| crystal | system | functional | remark | result |
|---|---|---|---|---|
| N-doped tetragonal (P42/nmc) HfO2 with N on 3.12% of anion sites and charge-compensating O vacancies on 1.56% of O sites | pseudomorphic to the polar phase's (001) plane biaxially strained by 0%, adopting its own minimum-energy orientation, Hf32O61N2 cell | r²SCAN | not checked against measurements; the tetragonal cell is distorted, and is tetragonal only on average | orientationally averaged ε∞ 4.78 |
| OH-terminated α-cristobalite SiO2(101) with 4.9 single Si-OH groups per nm² | band of the O-H stretch of weakly hydrogen-bonded OH bonded to Si (the higher in wavenumber of 2 such; 2 modes per cell) at the reacting site before the step O-H* + Si(nPr)Cl3 → O-Si(nPr)Cl2* + HCl, 1.6 nm² supercell | rev-vdW-DF2 | - | average length of the bonds undergoing the stretching vibration 0.976 Å |
| adsorbate-free Mo(110) | N atom (bonded to 3 C and Al) of intact adsorbed AlH3(NMe3), areal coverage of 0.89 per square nanometer | PBEsol ΔSCF on r2SCAN+rVV10 geometries | its lab check passed, but had no case like this; at best metastable, as a reacted form is lower; the hole is probably overscreened in this small cell | N 1s binding energy (referenced to the Fermi level, calibrated to one measured line) 402.13 eV |
| non-crystalline InGaZnO4 | O atom (bonded to 1 In, 1 Ga and 1 Zn; 3.81 Å from the defect) at an O vacancy with one H 2.7 Å away (charge -1; as H on metal; the missing O was bonded to 1 In and 3 Zn; the metals nearest to the vacant site are In at 1.4 Å, Zn at 2.2 Å, Zn at 2.4 Å, Zn at 3.0 Å and In at 3.2 Å) | HSE06 on r2SCAN geometries | such values missed their lab check; a learned potential made the glass; metals trap two of the electrons, and in HSE06 such forms are almost never as stable as charge +1; includes a lasting rearrangement of the glass; the sign means little, as η is near 1 | C_Q(¹⁷O) 4.51 MHz |